Experiment gives SiO2 (phase not stated) a mean surface energy of 0.2577 J/m² (powder, filler surface in air, sum of dispersion and polar components, gravimetric wetting measurement). Calculations on monoclinic silica(010) surface (Cc, no. 9) (13.1 Å thin film) with Vashishta (force field) yield a surface formation energy of 0.2 J/m². Calculations on trigonal Ga2AlAs3(11-20) surface (P3m1, no. 156) (6.0 Å thin film) with DFT (PBEsol) yield an ionization potential (IP) of 5.2 eV. Calculations on monoclinic Tl2PbSnTe4(100) surface (C2/m, no. 12) (22.2 Å thin film) with PET-OMAD-S (machine-learned potential) yield a surface formation energy of 0.3 J/m². With DFT (PBE), we obtain for GeSi3C4 (Cm) a minimum interatomic distance of 1.519 Å. Calculations on As substituting for Te (site 1 of 2) in rhombohedral CsTe2O6 (R-3m, no. 166) (1/8 substitution) with DFT (PBEsol) yield an electronic DOS in a window of about ±0.4 eV centered on the Fermi energy of 0.079 states/eV per atom. Calculations on Ge2TiSiN4O2 (P1) with DFT (PBEsol) yield an εs of 8. Calculations on C11b tungsten disilicide(001) surface (7.8 Å thin film) with PET-OMat-S (machine-learned potential) yield a surface formation energy of 2.3 J/m². Calculations on tetragonal InGa2As3(100) surface (I-4m2, no. 119) (10.4 Å thin film) with DFT (PBE) yield an ionization potential (IP) of 4.8 eV. With HSE06 hybrid DFT, we obtain for a neutral missing Sn atom in cubic rubidium hexabromostannate (36-atom host supercell) (remark: doubtful: the cell's symmetry or starting geometry may have kept it from a lower structure) a calculated largest spacing between adjacent energy levels near the Fermi level of 1.129 eV, a calculated gap between the highest occupied and lowest unoccupied levels of 0.563 eV, a M_tot per cell of 4 μB and a highest spin moment of any atom of 0.469 μB. As measured, TlBr (CsCl type, Pm-3m) has a band gap of 2.68 eV. With HSE06 hybrid DFT, we obtain for rock salt thallium bromide a calculated electronic band gap of 2.7 eV. With DFT (PBE), we obtain for tetragonal Sr2ZrTiO6(100) surface (I4/m, no. 87) (8.5 Å thin film) a mean nearest-neighbour distance of 2.060 Å, a film thickness t from the outermost nuclear positions of 7.729 Å and a minimum interatomic distance of 1.769 Å. Calculations on monoclinic InSc3Al2N6 (Cm, no. 8) with PET-OMat-S+D3(BJ) (machine-learned potential) yield a mean atomic volume of 13 Å3/atom. With MACE-MPA-0 (machine-learned potential), we obtain for monoclinic FeRu2Co3Ni6 (Cm, no. 8) a mean atomic volume of 12 Å3/atom. Experiment gives bulk SiHfO4 (amorphous) a band gap of 6.0 eV. With HSE06@PBE, we obtain for tetragonal SiHfO4(100) surface (P4/nbm, no. 125) (5.0 Å thin film) a calculated electronic band gap of 6.3 eV. With DFT (PBE), we obtain for rhombohedral CuAl3(11-20) surface (R-3m, no. 166) (4.3 Å thin film) a calculated electronic band gap of 0.0 eV. Calculations on rhombohedral RhPt(11-20) surface (R-3m, no. 166) (6.8 Å thin film) with DFT (PBEsol) yield a work function Φ of 5.0 eV. With DFT (PBE), we obtain for L12 PtFe3 (Pm-3m, no. 221) an E_form of -0.1 eV/atom. With PET-OMat-S (machine-learned potential), we obtain for Al substituting for Zn in tetragonal Li6ZnO4 (P42/nmc, no. 137) (1/4 substitution) a substitution energy E_sub of -2.6 eV. With r2SCAN meta-GGA, we obtain for tetragonal In2PAs(110) surface (I-42d, no. 122) (17.2 Å thin film) a CBM depth below vacuum of 4.2 eV. With DFT (PBE), we obtain for a neutral Nb vacancy (site 1 of 2) in K3TaNb2O9 (P4mm) (30-atom cell, from the pure elements) an E_f of 16.8 eV. With DFT (PBE), we obtain for rhombohedral Na3Au3Sb2 (R-3m, no. 166) a mean atomic volume of 26 Å3/atom. Calculations on rhombohedral InAlZnO4(11-20) surface (R3m, no. 160) (6.6 Å thin film) with DFT (PBE) yield a surface formation energy of 1.0 J/m². Calculations on a neutral missing Ag atom in rhombohedral silver bismuth sulfide (R-3m, no. 166) (supercell size: 28 atoms, reference: pure elements) with PET-OMat-S (machine-learned potential) yield an E_f of -0.1 eV. Calculations on monoclinic yttrium niobate(001) surface (P2/c, no. 13) (10.5 Å thin film) with HSE06@PBE yield a CBM depth below vacuum of 2.9 eV. Calculations on a neutral missing Ge atom in orthorhombic SnGeSe2 (Pmc21, no. 26) (supercell size: 32 atoms, reference: pure elements) with PET-OMat-S (machine-learned potential) (remark: doubtful: it includes the strain energy of another functional's geometry) yield an E_f of 1.2 eV. With DFT (PBEsol), we obtain for In substituting for Co in rutile-type cobalt(II) fluoride (biaxial ε∥ = -1.6% on (001), doping level 1/8) a M_tot per cell of 20 μB and a highest spin moment of any atom of 2.465 μB. With DFT-LDA, we obtain for a neutral missing N atom (next to 2 Si) in tetragonal ZrSi5N8 (I-4, no. 82) (28-atom host supercell) a largest atomic shift in the host crystal of 0.335 Å. With r2SCAN meta-GGA, we obtain for neutral interstitial Se in rhombohedral MgZnSe2 (R-3m, no. 166) (supercell size: 28 atoms, reference: pure elements) an E_f of 1.8 eV. With DFT (PBE), we obtain for a neutral Ge vacancy in Cd2SnGeO6 (R3) (40-atom cell) (remark: doubtful: the moment doesn't fit the electron count, so bands are partly filled on this k-mesh) a M_tot per cell of 3.871 μB and a highest spin moment of any atom of 0.320 μB. Calculations on trigonal InGaAsP(11-20) surface (P3m1, no. 156) (4.1 Å thin film) with DFT (PBE) yield a surface formation energy of 0.4 J/m². With DFT (PBEsol), we obtain for hexagonal Si2CGe(10-10) surface (P63mc, no. 186) (11.8 Å thin film) a work function Φ of 5.0 eV. With SCAN, we obtain for a neutral Mg-on-Ca antisite in CaMg2 (P63/mmc) (36-atom cell) an electronic DOS in a window of about ±0.4 eV centered on the Fermi energy of 0.607 states/eV per atom.